Simulation summary

Q: What does r2SCAN give for Ir<sub>2</sub>NbTaSr (I-4m2, #119)?
A: The reflectance (450 nm) is 46 %, the reflectance (550 nm) is 41 %, the reflectance (633 nm) is 43 % and the reflectance (650 nm) is 43 %.

Q: What does r2SCAN give for AlMnFe<sub>2</sub> (P4/mmm, #123)?
A: The reflectance (450 nm) is 54 %, the reflectance (550 nm) is 58 %, the reflectance (633 nm) is 61 % and the reflectance (650 nm) is 61 %.

Task: estimate the r2SCAN result for AlFe<sub>5</sub>Zr<sub>4</sub> (P4/mmm, #123).
Answer: reflectance (450 nm) 54 %, reflectance (550 nm) 53 %, reflectance (633 nm) 56 % and reflectance (650 nm) 56 %

Q: What does r²SCAN+rVV10 give for Bi<sub>3</sub>Ba<sub>2</sub>Sb<sub>2</sub> (C2/m, #12)?
A: The reflectance (450 nm) is 52 %, the reflectance (550 nm) is 54 %, the reflectance (633 nm) is 54 % and the reflectance (650 nm) is 54 %.

Task: estimate the r2SCAN result for ScY<sub>2</sub>CaS<sub>4</sub> (P2/m, #10).
Answer: reflectance (450 nm) 4 %, reflectance (550 nm) 58 %, reflectance (633 nm) 73 % and reflectance (650 nm) 75 %

Q: What does r2SCAN give for RhZrGe<sub>2</sub> (Pbam, #55)?
A: The reflectance (450 nm) is 48 %, the reflectance (550 nm) is 48 %, the reflectance (633 nm) is 48 % and the reflectance (650 nm) is 48 %.

Task: estimate the r2SCAN result for PdRh<sub>2</sub>La<sub>2</sub> (Immm, #71).
Answer: reflectance (450 nm) 54 %, reflectance (550 nm) 55 %, reflectance (633 nm) 55 % and reflectance (650 nm) 54 %

Task: estimate the r2SCAN result for ZnIr<sub>4</sub>Nb<sub>3</sub> (P4/mmm, #123).
Answer: reflectance (450 nm) 58 %, reflectance (550 nm) 57 %, reflectance (633 nm) 54 % and reflectance (650 nm) 53 %

Task: estimate the r2SCAN result for Pd<sub>4</sub>Zr<sub>3</sub> (R-3, #148).
Answer: reflectance (450 nm) 42 %, reflectance (550 nm) 43 %, reflectance (633 nm) 51 % and reflectance (650 nm) 53 %

Task: estimate the r2SCAN result for Nb<sub>2</sub>Te<sub>2</sub>S (P2<sub>1</sub>/m, #11).
Answer: reflectance (450 nm) 41 %, reflectance (550 nm) 41 %, reflectance (633 nm) 39 % and reflectance (650 nm) 39 %

Q: What does r2SCAN give for CrMoSi<sub>4</sub> (P4/mmm, #123)?
A: The reflectance (450 nm) is 50 %, the reflectance (550 nm) is 47 %, the reflectance (633 nm) is 45 % and the reflectance (650 nm) is 44 %.

Q: What does r2SCAN give for In<sub>2</sub>ZnAg<sub>2</sub> (C2/c, #15)?
A: The reflectance (450 nm) is 81 %, the reflectance (550 nm) is 80 %, the reflectance (633 nm) is 82 % and the reflectance (650 nm) is 82 %.

Q: What does r2SCAN give for Zn<sub>3</sub>AuSr (I4mm, #107)?
A: The reflectance (450 nm) is 68 %, the reflectance (550 nm) is 73 %, the reflectance (633 nm) is 77 % and the reflectance (650 nm) is 78 %.

Task: estimate the r2SCAN result for Ag<sub>5</sub>Mg<sub>4</sub>La (P4/mmm, #123).
Answer: reflectance (450 nm) 77 %, reflectance (550 nm) 73 %, reflectance (633 nm) 71 % and reflectance (650 nm) 71 %

Q: What does r2SCAN give for PdSrAs (P-6m2, #187)?
A: The reflectance (450 nm) is 40 %, the reflectance (550 nm) is 45 %, the reflectance (633 nm) is 39 % and the reflectance (650 nm) is 37 %.

Task: estimate the r2SCAN result for ordered MgGa<sub>4.5</sub>Al<sub>0.5</sub> (P4/mmm, #123).
Answer: reflectance (450 nm) 91 %, reflectance (550 nm) 90 %, reflectance (633 nm) 91 % and reflectance (650 nm) 91 %